DFT results

RPBE//r2SCAN+rVV10 gives the reaction Ga* + B(CH3)3(g) → [1 B in Ga's place]* + Ga(CH3)3(g) at a top Ga atom (originally bonded to 3 O) on bare β-Ga2O3(010) (1.37 nm² cell) (remark: not checked against measurements; the surface is metastable, as it has a lower form) a conversion energy ΔE_conv of -1.33 eV.
r2SCAN+rVV10 predicts that the reaction Al* + WCl6(g) → [1 W in Al's place, with 3 Cl adsorbed]* + AlCl3(g) at a top Al atom (originally bonded to 3 O) on bare α-Al2O3(0001) (1.37 nm² cell) (remark: not checked against measurements; the new atom lies far from the old one's site) has a conversion energy ΔE_conv of -3.39 eV.
rev-vdW-DF2//r2SCAN+rVV10 gives the reaction In* + BCl3(g) → [1 B in In's place]* + InCl3(g) at a top In atom (originally bonded to 5 O) on (111)-oriented bixbyite In2O3 with a clean surface (1.78 nm² cell) (remark: not checked against measurements) a conversion energy ΔE_conv of -0.07 eV.
ωB97M-V//r2SCAN+rVV10 predicts that the reaction Sn* + NbCl5(g) → [1 Nb in Sn's place, with 1 Cl adsorbed]* + SnCl4(g) at a top Sn atom (originally bonded to 5 O) on bare rutile SnO2(110) (1.29 nm² cell) (remark: not checked against measurements; sensitive to the slab's thickness) has a conversion energy ΔE_conv of -2.49 eV.